DFT results

| Compound | Space group | System | Method | Defect formation enthalpy at mid-gap E_F under the growth conditions most favourable to the defect [eV] |
|---|---|---|---|---|
| Pb3TiO5 | P21 | K on Pb's site | the study of a defect (r2SCAN, against HSE06's band edges, with one trapped carrier's self-interaction removed) | -0.01 |